Relaxed structures from a DFT study of the etch step *NH2 + *NH → *N + NH3(g) (NH3 forming from NH2 and a neighbouring NH; once the site has reacted with 3 HBr) on bare TiN(100)

They can include metastable forms and reference structures, such as a clean host or a free molecule. Learned potentials proposed many of the starting structures, and made any amorphous part.

A slab (Br3H3N52Ti52), relaxed in r2SCAN+rVV10 with the first 52 atoms held:
110
Lattice="10.77 0 0 0 10.77 0 0 0 22.5" pbc="T T F"
N 0 0 6
Ti 2.071 0.414 6
N 4.142 0.828 6
Ti 6.213 1.243 6
N 8.285 1.657 6
Ti 10.356 2.071 6
N 1.657 2.485 6
Ti 3.728 2.9 6
N 5.799 3.314 6
Ti 7.87 3.728 6
N 9.941 4.142 6
Ti 1.243 4.557 6
N 3.314 4.971 6
Ti 5.385 5.385 6
N 7.456 5.799 6
Ti 9.527 6.213 6
N 0.828 6.628 6
Ti 2.9 7.042 6
N 4.971 7.456 6
Ti 7.042 7.87 6
N 9.113 8.285 6
Ti 0.414 8.699 6
N 2.485 9.113 6
Ti 4.557 9.527 6
N 6.628 9.941 6
Ti 8.699 10.356 6
Ti 0 0 8.112
N 2.071 0.414 8.112
Ti 4.142 0.828 8.112
N 6.213 1.243 8.112
Ti 8.285 1.657 8.112
N 10.356 2.071 8.112
Ti 1.657 2.485 8.112
N 3.728 2.9 8.112
Ti 5.799 3.314 8.112
N 7.87 3.728 8.112
Ti 9.941 4.142 8.112
N 1.243 4.557 8.112
Ti 3.314 4.971 8.112
N 5.385 5.385 8.112
Ti 7.456 5.799 8.112
N 9.527 6.213 8.112
Ti 0.828 6.628 8.112
N 2.9 7.042 8.112
Ti 4.971 7.456 8.112
N 7.042 7.87 8.112
Ti 9.113 8.285 8.112
N 0.414 8.699 8.112
Ti 2.485 9.113 8.112
N 4.557 9.527 8.112
Ti 6.628 9.941 8.112
N 8.699 10.356 8.112
Ti 2.055 0.414 10.213
N 4.151 0.836 10.233
Ti 6.246 1.25 10.206
Ti 10.366 2.052 10.234
Ti 3.718 2.899 10.214
N 5.804 3.318 10.232
Ti 7.88 3.698 10.208
N 9.945 4.134 10.246
Ti 1.246 4.569 10.206
N 3.316 4.98 10.238
Ti 5.383 5.385 10.21
N 7.457 5.793 10.235
Ti 9.547 6.212 10.221
Ti 2.865 7.055 10.241
N 4.957 7.46 10.24
Ti 7.03 7.874 10.202
N 9.107 8.28 10.245
Ti 0.428 8.691 10.18
Ti 4.529 9.537 10.232
N 6.625 9.941 10.24
Ti 8.718 10.374 10.229
N 8.299 1.65 10.266
N 1.659 2.492 10.262
N 0.822 6.63 10.267
N 2.476 9.116 10.285
N 0.003 10.758 10.279
Ti 4.245 0.872 12.206
Ti 5.822 3.334 12.229
Ti 9.898 4.136 12.247
Ti 3.35 4.997 12.238
Ti 7.446 5.777 12.222
Ti 4.974 7.449 12.234
Ti 8.961 8.22 12.23
Ti 6.646 9.95 12.237
N 2.154 0.476 12.326
N 6.22 1.247 12.339
N 10.365 2.047 12.302
N 3.772 2.923 12.308
N 7.869 3.74 12.336
N 1.242 4.552 12.326
N 9.509 6.227 12.338
Ti 10.696 0.021 12.351
Ti 1.67 2.618 12.366
N 5.393 5.386 12.371
Ti 0.839 6.457 12.435
N 2.879 7.065 12.393
N 7.025 7.862 12.369
Ti 2.545 9.084 12.36
N 4.539 9.532 12.376
N 8.735 10.299 12.372
Ti 8.267 1.65 12.455
H 2.072 0.634 13.346
N 0.963 9.559 13.78
H 0.543 8.764 14.261
H 1.273 10.175 14.542
Br 8.265 1.648 14.939
Br 1.786 2.319 14.904
Br 0.63 6.466 14.935

A slab (Br3H3N52Ti52), relaxed in r2SCAN+rVV10 with the first 52 atoms held:
110
Lattice="10.77 0 0 0 10.77 0 0 0 22.5" pbc="T T F"
N 0 0 6
Ti 2.071 0.414 6
N 4.142 0.828 6
Ti 6.213 1.243 6
N 8.285 1.657 6
Ti 10.356 2.071 6
N 1.657 2.485 6
Ti 3.728 2.9 6
N 5.799 3.314 6
Ti 7.87 3.728 6
N 9.941 4.142 6
Ti 1.243 4.557 6
N 3.314 4.971 6
Ti 5.385 5.385 6
N 7.456 5.799 6
Ti 9.527 6.213 6
N 0.828 6.628 6
Ti 2.9 7.042 6
N 4.971 7.456 6
Ti 7.042 7.87 6
N 9.113 8.285 6
Ti 0.414 8.699 6
N 2.485 9.113 6
Ti 4.557 9.527 6
N 6.628 9.941 6
Ti 8.699 10.356 6
Ti 0 0 8.112
N 2.071 0.414 8.112
Ti 4.142 0.828 8.112
N 6.213 1.243 8.112
Ti 8.285 1.657 8.112
N 10.356 2.071 8.112
Ti 1.657 2.485 8.112
N 3.728 2.9 8.112
Ti 5.799 3.314 8.112
N 7.87 3.728 8.112
Ti 9.941 4.142 8.112
N 1.243 4.557 8.112
Ti 3.314 4.971 8.112
N 5.385 5.385 8.112
Ti 7.456 5.799 8.112
N 9.527 6.213 8.112
Ti 0.828 6.628 8.112
N 2.9 7.042 8.112
Ti 4.971 7.456 8.112
N 7.042 7.87 8.112
Ti 9.113 8.285 8.112
N 0.414 8.699 8.112
Ti 2.485 9.113 8.112
N 4.557 9.527 8.112
Ti 6.628 9.941 8.112
N 8.699 10.356 8.112
Ti 0.417 8.702 10.123
Ti 2.044 0.388 10.23
N 4.13 0.821 10.242
Ti 6.2 1.267 10.211
N 8.274 1.663 10.234
Ti 10.353 2.054 10.215
N 1.659 2.483 10.238
Ti 3.749 2.893 10.212
Ti 7.843 3.732 10.202
N 9.936 4.145 10.234
Ti 1.249 4.576 10.217
N 3.32 4.969 10.236
Ti 5.39 5.359 10.201
N 7.467 5.804 10.238
Ti 9.56 6.238 10.231
Ti 2.873 7.042 10.238
N 4.979 7.448 10.238
Ti 7.061 7.868 10.222
Ti 4.541 9.526 10.23
N 6.627 9.944 10.235
Ti 8.728 10.359 10.235
N 5.797 3.315 10.254
N 0.831 6.642 10.271
N 9.129 8.294 10.263
N 2.471 9.103 10.273
N 0.001 10.76 10.289
Ti 4.23 0.859 12.232
Ti 8.21 1.695 12.237
Ti 1.663 2.576 12.221
Ti 9.915 4.131 12.228
Ti 3.36 4.967 12.241
Ti 7.458 5.776 12.234
Ti 5.018 7.434 12.227
Ti 6.624 9.942 12.226
N 6.211 1.237 12.343
N 10.322 2.124 12.329
N 3.72 2.885 12.332
N 7.872 3.745 12.327
N 1.258 4.514 12.339
N 5.397 5.393 12.323
N 9.527 6.229 12.345
Ti 9.003 8.263 12.275
Ti 2.635 9.018 12.276
Ti 10.587 0.201 12.384
Ti 5.794 3.337 12.442
Ti 0.879 6.414 12.411
N 2.93 7.02 12.375
N 7.052 7.866 12.392
N 4.566 9.517 12.392
N 8.672 10.368 12.386
N 2.087 0.386 12.477
N 0.434 8.705 13.034
H 1.924 0.425 13.501
H 0.33 7.978 13.791
H 0.521 9.44 13.779
Br 5.791 3.349 14.932
Br 0.086 0.464 15
Br 0.814 6.191 14.987

A slab (Br3H3N52Ti52), relaxed in r2SCAN+rVV10 with the first 52 atoms held:
110
Lattice="10.77 0 0 0 10.77 0 0 0 22.5" pbc="T T F"
N 0 0 6
Ti 2.071 0.414 6
N 4.142 0.828 6
Ti 6.213 1.243 6
N 8.285 1.657 6
Ti 10.356 2.071 6
N 1.657 2.485 6
Ti 3.728 2.9 6
N 5.799 3.314 6
Ti 7.87 3.728 6
N 9.941 4.142 6
Ti 1.243 4.557 6
N 3.314 4.971 6
Ti 5.385 5.385 6
N 7.456 5.799 6
Ti 9.527 6.213 6
N 0.828 6.628 6
Ti 2.9 7.042 6
N 4.971 7.456 6
Ti 7.042 7.87 6
N 9.113 8.285 6
Ti 0.414 8.699 6
N 2.485 9.113 6
Ti 4.557 9.527 6
N 6.628 9.941 6
Ti 8.699 10.356 6
Ti 0 0 8.112
N 2.071 0.414 8.112
Ti 4.142 0.828 8.112
N 6.213 1.243 8.112
Ti 8.285 1.657 8.112
N 10.356 2.071 8.112
Ti 1.657 2.485 8.112
N 3.728 2.9 8.112
Ti 5.799 3.314 8.112
N 7.87 3.728 8.112
Ti 9.941 4.142 8.112
N 1.243 4.557 8.112
Ti 3.314 4.971 8.112
N 5.385 5.385 8.112
Ti 7.456 5.799 8.112
N 9.527 6.213 8.112
Ti 0.828 6.628 8.112
N 2.9 7.042 8.112
Ti 4.971 7.456 8.112
N 7.042 7.87 8.112
Ti 9.113 8.285 8.112
N 0.414 8.699 8.112
Ti 2.485 9.113 8.112
N 4.557 9.527 8.112
Ti 6.628 9.941 8.112
N 8.699 10.356 8.112
Ti 2.075 0.397 10.213
Ti 6.232 1.248 10.208
Ti 10.346 2.046 10.226
N 1.659 2.494 10.233
Ti 3.748 2.877 10.217
N 5.806 3.318 10.236
Ti 7.874 3.698 10.212
N 9.943 4.133 10.242
Ti 1.242 4.587 10.207
N 3.316 4.978 10.234
Ti 5.382 5.382 10.206
N 7.454 5.793 10.235
Ti 9.544 6.212 10.222
Ti 2.864 7.062 10.236
N 4.957 7.464 10.239
Ti 7.03 7.875 10.201
N 9.107 8.282 10.246
Ti 0.427 8.692 10.178
Ti 4.527 9.562 10.233
N 6.624 9.941 10.245
Ti 8.715 10.374 10.231
N 4.151 0.835 10.264
N 8.293 1.649 10.269
N 0.819 6.634 10.265
N 2.475 9.113 10.282
N 0.006 10.761 10.28
Ti 1.673 2.594 12.199
Ti 5.813 3.342 12.24
Ti 9.898 4.138 12.242
Ti 3.342 5.002 12.227
Ti 7.445 5.779 12.222
Ti 4.976 7.446 12.228
Ti 8.958 8.223 12.231
Ti 6.643 9.945 12.244
N 2.097 0.512 12.329
N 6.227 1.248 12.331
N 10.379 2.054 12.322
N 3.745 2.939 12.318
N 7.868 3.741 12.335
N 1.244 4.545 12.336
N 9.509 6.228 12.339
N 4.539 9.517 12.334
Ti 10.705 0.027 12.354
Ti 4.271 0.879 12.376
N 5.39 5.387 12.37
Ti 0.836 6.452 12.434
N 2.876 7.068 12.389
N 7.022 7.861 12.369
Ti 2.544 9.072 12.356
N 8.733 10.298 12.374
Ti 8.271 1.65 12.454
H 2.254 0.506 13.351
N 0.955 9.552 13.775
H 0.523 8.761 14.251
H 1.348 10.11 14.542
Br 3.947 0.85 14.917
Br 8.306 1.664 14.936
Br 0.634 6.449 14.945

A slab (Br3H3N52Ti52), relaxed in r2SCAN+rVV10 with the first 52 atoms held:
110
Lattice="10.77 0 0 0 10.77 0 0 0 22.5" pbc="T T F"
N 0 0 6
Ti 2.071 0.414 6
N 4.142 0.828 6
Ti 6.213 1.243 6
N 8.285 1.657 6
Ti 10.356 2.071 6
N 1.657 2.485 6
Ti 3.728 2.9 6
N 5.799 3.314 6
Ti 7.87 3.728 6
N 9.941 4.142 6
Ti 1.243 4.557 6
N 3.314 4.971 6
Ti 5.385 5.385 6
N 7.456 5.799 6
Ti 9.527 6.213 6
N 0.828 6.628 6
Ti 2.9 7.042 6
N 4.971 7.456 6
Ti 7.042 7.87 6
N 9.113 8.285 6
Ti 0.414 8.699 6
N 2.485 9.113 6
Ti 4.557 9.527 6
N 6.628 9.941 6
Ti 8.699 10.356 6
Ti 0 0 8.112
N 2.071 0.414 8.112
Ti 4.142 0.828 8.112
N 6.213 1.243 8.112
Ti 8.285 1.657 8.112
N 10.356 2.071 8.112
Ti 1.657 2.485 8.112
N 3.728 2.9 8.112
Ti 5.799 3.314 8.112
N 7.87 3.728 8.112
Ti 9.941 4.142 8.112
N 1.243 4.557 8.112
Ti 3.314 4.971 8.112
N 5.385 5.385 8.112
Ti 7.456 5.799 8.112
N 9.527 6.213 8.112
Ti 0.828 6.628 8.112
N 2.9 7.042 8.112
Ti 4.971 7.456 8.112
N 7.042 7.87 8.112
Ti 9.113 8.285 8.112
N 0.414 8.699 8.112
Ti 2.485 9.113 8.112
N 4.557 9.527 8.112
Ti 6.628 9.941 8.112
N 8.699 10.356 8.112
Ti 2.067 0.412 10.231
N 4.147 0.828 10.244
Ti 6.228 1.244 10.213
Ti 10.353 2.069 10.199
Ti 3.705 2.892 10.219
N 5.789 3.309 10.234
Ti 7.866 3.695 10.202
N 9.934 4.143 10.229
Ti 1.241 4.557 10.218
N 3.305 4.979 10.241
Ti 5.372 5.378 10.207
N 7.454 5.789 10.227
Ti 9.539 6.229 10.208
Ti 2.875 7.063 10.239
N 4.979 7.453 10.239
Ti 7.067 7.87 10.21
Ti 0.428 8.694 10.174
Ti 4.537 9.524 10.217
N 6.634 9.937 10.241
Ti 8.715 10.362 10.236
N 0.008 0 10.26
N 8.283 1.649 10.257
N 1.65 2.488 10.276
N 0.826 6.635 10.267
N 9.126 8.289 10.266
N 2.482 9.121 10.291
Ti 10.661 0.165 12.248
Ti 4.214 0.861 12.231
Ti 5.795 3.329 12.23
Ti 9.897 4.11 12.218
Ti 3.32 4.997 12.24
Ti 7.444 5.772 12.205
Ti 5.009 7.418 12.232
Ti 6.667 9.934 12.236
N 6.196 1.24 12.34
N 10.338 2.09 12.292
N 3.742 2.91 12.328
N 7.847 3.733 12.318
N 1.225 4.597 12.348
N 9.467 6.132 12.283
Ti 0.783 6.56 12.346
Ti 9.073 8.224 12.348
N 4.607 9.523 12.326
N 2.033 0.373 12.443
Ti 1.659 2.614 12.423
N 5.386 5.377 12.377
N 2.891 7.044 12.387
N 7.07 7.858 12.373
Ti 2.706 9.053 12.427
N 8.742 10.316 12.374
Ti 8.219 1.667 12.451
H 2.053 0.441 13.478
N 10.564 7.804 13.813
H 0.34 8.477 14.348
H 10.153 7.165 14.496
Br 8.268 1.68 14.934
Br 1.641 2.518 14.923
Br 2.608 9.233 14.95

A slab (Br3H3N52Ti52), relaxed in r2SCAN+rVV10 with the first 52 atoms held:
110
Lattice="10.77 0 0 0 10.77 0 0 0 22.5" pbc="T T F"
N 0 0 6
Ti 2.071 0.414 6
N 4.142 0.828 6
Ti 6.213 1.243 6
N 8.285 1.657 6
Ti 10.356 2.071 6
N 1.657 2.485 6
Ti 3.728 2.9 6
N 5.799 3.314 6
Ti 7.87 3.728 6
N 9.941 4.142 6
Ti 1.243 4.557 6
N 3.314 4.971 6
Ti 5.385 5.385 6
N 7.456 5.799 6
Ti 9.527 6.213 6
N 0.828 6.628 6
Ti 2.9 7.042 6
N 4.971 7.456 6
Ti 7.042 7.87 6
N 9.113 8.285 6
Ti 0.414 8.699 6
N 2.485 9.113 6
Ti 4.557 9.527 6
N 6.628 9.941 6
Ti 8.699 10.356 6
Ti 0 0 8.112
N 2.071 0.414 8.112
Ti 4.142 0.828 8.112
N 6.213 1.243 8.112
Ti 8.285 1.657 8.112
N 10.356 2.071 8.112
Ti 1.657 2.485 8.112
N 3.728 2.9 8.112
Ti 5.799 3.314 8.112
N 7.87 3.728 8.112
Ti 9.941 4.142 8.112
N 1.243 4.557 8.112
Ti 3.314 4.971 8.112
N 5.385 5.385 8.112
Ti 7.456 5.799 8.112
N 9.527 6.213 8.112
Ti 0.828 6.628 8.112
N 2.9 7.042 8.112
Ti 4.971 7.456 8.112
N 7.042 7.87 8.112
Ti 9.113 8.285 8.112
N 0.414 8.699 8.112
Ti 2.485 9.113 8.112
N 4.557 9.527 8.112
Ti 6.628 9.941 8.112
N 8.699 10.356 8.112
Ti 2.074 0.412 10.232
Ti 6.191 1.246 10.208
N 8.277 1.655 10.234
Ti 10.365 2.035 10.206
N 1.653 2.495 10.245
Ti 3.728 2.878 10.227
N 5.793 3.312 10.235
Ti 7.853 3.752 10.204
N 9.935 4.135 10.229
Ti 1.233 4.573 10.222
N 3.309 4.974 10.241
Ti 5.393 5.379 10.204
Ti 9.514 6.235 10.211
Ti 2.88 7.052 10.244
N 4.979 7.456 10.241
Ti 7.071 7.836 10.215
Ti 0.401 8.71 10.177
Ti 4.566 9.55 10.205
N 6.643 9.933 10.238
Ti 8.727 10.335 10.234
N 4.139 0.827 10.272
N 7.449 5.793 10.25
N 0.82 6.638 10.267
N 9.123 8.286 10.272
N 2.49 9.118 10.257
N 0.01 10.764 10.287
Ti 8.232 1.662 12.219
Ti 1.666 2.574 12.235
Ti 5.785 3.334 12.24
Ti 9.9 4.127 12.212
Ti 3.304 5.011 12.234
N 9.476 6.134 12.237
Ti 5.004 7.421 12.233
Ti 2.677 9.08 12.242
Ti 6.65 9.932 12.229
N 6.232 1.251 12.346
N 10.335 2.101 12.323
N 3.722 2.926 12.335
N 7.857 3.704 12.319
N 5.367 5.379 12.335
N 7.06 7.869 12.335
N 4.596 9.508 12.321
Ti 10.633 0.167 12.427
N 2.046 0.369 12.431
Ti 4.264 0.863 12.414
N 1.226 4.58 12.385
Ti 7.446 5.755 12.425
Ti 0.794 6.571 12.354
N 2.876 7.072 12.419
Ti 9.06 8.216 12.361
N 8.709 10.33 12.388
H 2.103 0.408 13.467
N 10.572 7.736 13.822
H 0.198 8.487 14.383
H 10.084 7.108 14.467
Br 0.076 0.124 14.942
Br 4.141 0.77 14.928
Br 7.545 5.763 14.931

A slab (Br3N51Ti52), relaxed in r2SCAN+rVV10 with the first 52 atoms held:
106
Lattice="10.77 0 0 0 10.77 0 0 0 22.5" pbc="T T F"
N 0 0 6
Ti 2.071 0.414 6
N 4.142 0.828 6
Ti 6.213 1.243 6
N 8.285 1.657 6
Ti 10.356 2.071 6
N 1.657 2.485 6
Ti 3.728 2.9 6
N 5.799 3.314 6
Ti 7.87 3.728 6
N 9.941 4.142 6
Ti 1.243 4.557 6
N 3.314 4.971 6
Ti 5.385 5.385 6
N 7.456 5.799 6
Ti 9.527 6.213 6
N 0.828 6.628 6
Ti 2.9 7.042 6
N 4.971 7.456 6
Ti 7.042 7.87 6
N 9.113 8.285 6
Ti 0.414 8.699 6
N 2.485 9.113 6
Ti 4.557 9.527 6
N 6.628 9.941 6
Ti 8.699 10.356 6
Ti 0 0 8.112
N 2.071 0.414 8.112
Ti 4.142 0.828 8.112
N 6.213 1.243 8.112
Ti 8.285 1.657 8.112
N 10.356 2.071 8.112
Ti 1.657 2.485 8.112
N 3.728 2.9 8.112
Ti 5.799 3.314 8.112
N 7.87 3.728 8.112
Ti 9.941 4.142 8.112
N 1.243 4.557 8.112
Ti 3.314 4.971 8.112
N 5.385 5.385 8.112
Ti 7.456 5.799 8.112
N 9.527 6.213 8.112
Ti 0.828 6.628 8.112
N 2.9 7.042 8.112
Ti 4.971 7.456 8.112
N 7.042 7.87 8.112
Ti 9.113 8.285 8.112
N 0.414 8.699 8.112
Ti 2.485 9.113 8.112
N 4.557 9.527 8.112
Ti 6.628 9.941 8.112
N 8.699 10.356 8.112
Ti 0.416 8.697 10.146
Ti 2.058 0.399 10.243
N 4.144 0.826 10.243
Ti 6.238 1.244 10.215
Ti 10.328 2.06 10.208
N 1.654 2.487 10.242
Ti 3.739 2.905 10.213
N 5.799 3.317 10.239
Ti 7.867 3.704 10.215
N 9.941 4.141 10.243
Ti 1.246 4.563 10.211
N 3.315 4.974 10.244
Ti 5.382 5.406 10.216
N 7.459 5.796 10.245
Ti 9.531 6.223 10.238
Ti 2.905 7.056 10.241
Ti 7.027 7.87 10.208
Ti 4.554 9.508 10.208
N 6.627 9.942 10.248
Ti 8.711 10.367 10.242
N 8.284 1.651 10.268
N 0.83 6.629 10.259
N 4.972 7.458 10.267
N 9.111 8.287 10.258
N 2.481 9.113 10.261
N 0.001 10.767 10.26
Ti 4.131 0.851 12.227
Ti 1.68 2.49 12.228
Ti 5.805 3.307 12.236
Ti 9.918 4.135 12.238
Ti 3.337 4.979 12.242
Ti 7.458 5.79 12.237
Ti 6.625 9.956 12.246
Ti 10.745 0.113 12.289
N 6.194 1.239 12.335
N 10.371 2.067 12.32
N 7.861 3.738 12.329
N 5.394 5.368 12.33
Ti 0.845 6.517 12.282
N 7.068 7.873 12.326
Ti 9.015 8.257 12.277
Ti 2.599 9.137 12.289
N 4.544 9.543 12.324
N 2.06 0.404 12.397
Ti 8.259 1.649 12.448
N 3.732 2.906 12.376
N 1.242 4.562 12.367
N 9.534 6.22 12.391
N 2.875 7.051 12.353
Ti 4.975 7.434 12.441
N 8.715 10.33 12.353
Br 0.404 8.678 14.076
Br 8.32 1.694 14.946
Br 5.001 7.461 14.941

A slab (Br3N51Ti52), relaxed in r2SCAN+rVV10 with the first 52 atoms held:
106
Lattice="10.77 0 0 0 10.77 0 0 0 22.5" pbc="T T F"
N 0 0 6
Ti 2.071 0.414 6
N 4.142 0.828 6
Ti 6.213 1.243 6
N 8.285 1.657 6
Ti 10.356 2.071 6
N 1.657 2.485 6
Ti 3.728 2.9 6
N 5.799 3.314 6
Ti 7.87 3.728 6
N 9.941 4.142 6
Ti 1.243 4.557 6
N 3.314 4.971 6
Ti 5.385 5.385 6
N 7.456 5.799 6
Ti 9.527 6.213 6
N 0.828 6.628 6
Ti 2.9 7.042 6
N 4.971 7.456 6
Ti 7.042 7.87 6
N 9.113 8.285 6
Ti 0.414 8.699 6
N 2.485 9.113 6
Ti 4.557 9.527 6
N 6.628 9.941 6
Ti 8.699 10.356 6
Ti 0 0 8.112
N 2.071 0.414 8.112
Ti 4.142 0.828 8.112
N 6.213 1.243 8.112
Ti 8.285 1.657 8.112
N 10.356 2.071 8.112
Ti 1.657 2.485 8.112
N 3.728 2.9 8.112
Ti 5.799 3.314 8.112
N 7.87 3.728 8.112
Ti 9.941 4.142 8.112
N 1.243 4.557 8.112
Ti 3.314 4.971 8.112
N 5.385 5.385 8.112
Ti 7.456 5.799 8.112
N 9.527 6.213 8.112
Ti 0.828 6.628 8.112
N 2.9 7.042 8.112
Ti 4.971 7.456 8.112
N 7.042 7.87 8.112
Ti 9.113 8.285 8.112
N 0.414 8.699 8.112
Ti 2.485 9.113 8.112
N 4.557 9.527 8.112
Ti 6.628 9.941 8.112
N 8.699 10.356 8.112
Ti 0.411 8.699 10.146
Ti 2.079 0.402 10.239
Ti 6.215 1.249 10.221
Ti 10.335 2.06 10.205
N 1.656 2.485 10.245
Ti 3.743 2.872 10.213
N 5.8 3.313 10.241
Ti 7.87 3.7 10.215
N 9.943 4.139 10.243
Ti 1.248 4.561 10.212
N 3.315 4.968 10.241
Ti 5.385 5.375 10.216
N 7.459 5.795 10.242
Ti 9.537 6.223 10.243
Ti 2.884 7.057 10.243
N 4.971 7.461 10.241
Ti 7.047 7.874 10.208
Ti 4.546 9.56 10.211
N 6.625 9.943 10.248
Ti 8.703 10.373 10.239
N 4.142 0.829 10.269
N 8.282 1.653 10.268
N 0.827 6.63 10.258
N 9.112 8.29 10.258
N 2.482 9.114 10.259
N 0.002 10.768 10.259
Ti 1.684 2.485 12.234
Ti 5.801 3.309 12.245
Ti 9.922 4.134 12.237
Ti 3.331 4.98 12.231
Ti 7.46 5.785 12.23
Ti 4.974 7.433 12.226
Ti 6.623 9.967 12.245
Ti 10.737 0.11 12.282
N 2.045 0.399 12.349
N 6.211 1.246 12.308
N 10.37 2.065 12.315
N 3.727 2.92 12.327
N 7.865 3.74 12.329
Ti 0.851 6.519 12.286
Ti 9.005 8.257 12.281
Ti 2.596 9.139 12.287
N 4.55 9.516 12.329
N 1.244 4.561 12.369
N 5.391 5.383 12.377
N 9.534 6.221 12.392
N 2.889 7.053 12.395
N 7.046 7.871 12.365
N 8.713 10.334 12.355
Ti 4.13 0.852 12.456
Ti 8.266 1.655 12.456
Br 0.396 8.692 14.08
Br 4.119 0.873 14.942
Br 8.329 1.71 14.941

A slab (Br3N51Ti52), relaxed in r2SCAN+rVV10 with the first 52 atoms held:
106
Lattice="10.77 0 0 0 10.77 0 0 0 22.5" pbc="T T F"
N 0 0 6
Ti 2.071 0.414 6
N 4.142 0.828 6
Ti 6.213 1.243 6
N 8.285 1.657 6
Ti 10.356 2.071 6
N 1.657 2.485 6
Ti 3.728 2.9 6
N 5.799 3.314 6
Ti 7.87 3.728 6
N 9.941 4.142 6
Ti 1.243 4.557 6
N 3.314 4.971 6
Ti 5.385 5.385 6
N 7.456 5.799 6
Ti 9.527 6.213 6
N 0.828 6.628 6
Ti 2.9 7.042 6
N 4.971 7.456 6
Ti 7.042 7.87 6
N 9.113 8.285 6
Ti 0.414 8.699 6
N 2.485 9.113 6
Ti 4.557 9.527 6
N 6.628 9.941 6
Ti 8.699 10.356 6
Ti 0 0 8.112
N 2.071 0.414 8.112
Ti 4.142 0.828 8.112
N 6.213 1.243 8.112
Ti 8.285 1.657 8.112
N 10.356 2.071 8.112
Ti 1.657 2.485 8.112
N 3.728 2.9 8.112
Ti 5.799 3.314 8.112
N 7.87 3.728 8.112
Ti 9.941 4.142 8.112
N 1.243 4.557 8.112
Ti 3.314 4.971 8.112
N 5.385 5.385 8.112
Ti 7.456 5.799 8.112
N 9.527 6.213 8.112
Ti 0.828 6.628 8.112
N 2.9 7.042 8.112
Ti 4.971 7.456 8.112
N 7.042 7.87 8.112
Ti 9.113 8.285 8.112
N 0.414 8.699 8.112
Ti 2.485 9.113 8.112
N 4.557 9.527 8.112
Ti 6.628 9.941 8.112
N 8.699 10.356 8.112
Ti 0.407 8.699 10.147
Ti 2.062 0.398 10.242
N 4.145 0.83 10.246
Ti 6.243 1.226 10.226
Ti 10.33 2.059 10.203
N 1.657 2.485 10.241
Ti 3.742 2.899 10.215
N 5.802 3.309 10.239
Ti 7.868 3.7 10.204
N 9.942 4.14 10.244
Ti 1.247 4.562 10.211
N 3.315 4.974 10.241
Ti 5.384 5.387 10.219
N 7.458 5.8 10.241
Ti 9.537 6.224 10.245
Ti 2.881 7.052 10.245
N 4.972 7.459 10.246
Ti 7.048 7.9 10.199
Ti 4.568 9.537 10.205
Ti 8.69 10.365 10.249
N 8.286 1.652 10.274
N 0.825 6.629 10.258
N 9.115 8.29 10.261
N 2.484 9.113 10.255
N 6.627 9.942 10.275
N 10.766 10.767 10.261
Ti 4.133 0.842 12.24
Ti 1.684 2.489 12.226
Ti 5.802 3.317 12.237
Ti 9.918 4.132 12.242
Ti 3.336 4.978 12.236
Ti 7.459 5.781 12.225
Ti 4.977 7.449 12.244
Ti 10.751 0.114 12.285
N 6.204 1.25 12.345
N 10.381 2.064 12.295
N 7.859 3.746 12.299
Ti 0.849 6.516 12.287
N 7.058 7.851 12.293
Ti 9.002 8.255 12.287
Ti 2.58 9.134 12.277
N 4.519 9.527 12.303
N 2.059 0.405 12.397
N 3.734 2.907 12.376
N 1.243 4.559 12.369
N 5.395 5.385 12.378
N 9.531 6.221 12.397
N 2.888 7.053 12.392
Ti 6.623 9.961 12.449
N 8.715 10.342 12.367
Ti 8.266 1.657 12.456
Br 0.416 8.687 14.082
Br 8.522 2.007 14.921
Br 6.402 9.62 14.917
